Computed values

| Crystal | Symmetry | Case | Method | Remark | Substitution energy [eV] |
|---|---|---|---|---|---|
| Hg2PCl2 | C2/m | silver on the mercury site (next to 1 Cl and 1 P), 1 in 12 | DFT (r2SCAN) | - | 0.9 |
| ordered Ba0.5Ca0.5 | R-3m | strontium on the calcium site, 1 in 16 | hybrid DFT (HSE06) | - | -0.1 |
| Y3Ag2Al7 | C2/m | cadmium on the aluminum site (6-fold site), 1 in 21 | hybrid DFT (HSE06) | doubtful: it includes the strain energy of another functional's geometry | 0.7 |
| Co7Al | Fm-3m | gallium on the cobalt site (next to 12 Co), 1 in 28 | N12 | doubtful: it includes the strain energy of another functional's geometry | -0.8 |